[r²SCAN+rVV10+SOC] MoSeTe (Imm2), ultrathin sheet, number of layers: 1: E_vac − E_VBM = 5.13 eV
[SCAN+rVV10] CsYbS2 (R-3m), (11-20) surface, 4.0 Å film (remark: 4f levels left out): E_vac − E_VBM = 5.25 eV
[vdW-DF3-opt1] Li2TeCl6 (P-31m), ultrathin sheet, number of layers: 1: E_vac − E_VBM = 7.49 eV
[HISS] PdSeO3 (C2/m), sheet, 3 layers: E_vac − E_VBM = 6.98 eV
[r2SCAN meta-GGA] Mg4MnSTe4(100) surface (I-4), t_film = 19.7 Å: E_vac − E_VBM = 5.31 eV
[r²SCAN+SOC] GaAl2P2Sb(010) surface (Cm), t_film = 4.0 Å: E_vac − E_VBM = 5.80 eV
[HSE06 hybrid DFT] YGe2NbO6(010) surface (Amm2), t_film = 6.2 Å: E_vac − E_VBM = 7.00 eV
[HSE06 hybrid DFT] BiSbSeTe2, ultrathin sheet (remark: doubtful): E_vac − E_VBM = 5.60 eV
[GGA-PBEsol] Fr3IrF6 (Fm-3m), (110) surface, 13.6 Å film (remark: doubtful: the cells may differ in a second way, such as a distortion that only some of them made, so their differences needn't come from the stated change): E_vac − E_VBM = 3.27 eV
[TASK] Ga2Al3P5(100) surface (C2), t_film = 17.3 Å: E_vac − E_VBM = 5.37 eV
[HISS] PbI2 (lead diiodide), Pb-site Ag (Ag_Pb) in a sheet, 1 of 12 replaced: E_vac − E_VBM = 7.04 eV
[MS-B86bl] Cd3Zn2Se2Te3(100) surface (Imm2), t_film = 8.7 Å: E_vac − E_VBM = 5.21 eV
[r2SCAN meta-GGA] CrPS3Te, ultrathin sheet: E_vac − E_VBM = 6.01 eV
[r2SCAN meta-GGA] KNaZnSe2(001) surface (C2/c), t_film = 10.8 Å: E_vac − E_VBM = 4.77 eV
[vdW-DF2] BiSF (Pnma), ultrathin sheet, 3-layer: E_vac − E_VBM = 6.39 eV
[HSE06 hybrid DFT] MgSbSe2Br, slab cut parallel to the (110) plane, thickness t ≈ 11 Å (ordered-cell indices): E_vac − E_VBM = 6.22 eV
[rev-vdW-DF2] tetragonal BiOCl (P4/nmm), sheet, 1 layer: E_vac − E_VBM = 7.63 eV
[HSE06 hybrid DFT] InGa3Al2P6 (C2), (100) surface, 17.6 Å film: E_vac − E_VBM = 5.91 eV
[r2SCAN meta-GGA] CuAlSSe(010) surface (Cc), t_film = 15.3 Å: E_vac − E_VBM = 5.51 eV
[HSE06 hybrid DFT] B2CS(110) surface (I-42d), t_film = 7.3 Å: E_vac − E_VBM = 5.47 eV
[r2SCAN meta-GGA] SrPb2Te3(10-10) surface (P-3m1), t_film = 11.9 Å: E_vac − E_VBM = 4.90 eV
[HSE06 hybrid DFT] Rb2PBr5, slab cut parallel to the (100) plane, film thickness ~12 Å, plane indexed on the ordered lattice, Cl replacing the outermost Br atoms: E_vac − E_VBM = 6.05 eV
[r2SCAN meta-GGA] La2YIn3Te6 (C2/m), (010) surface, 6.7 Å film: E_vac − E_VBM = 3.69 eV
[GGA-PBEsol] Pb5SnS6(110) surface (P2/m), t_film = 7.2 Å: E_vac − E_VBM = 5.00 eV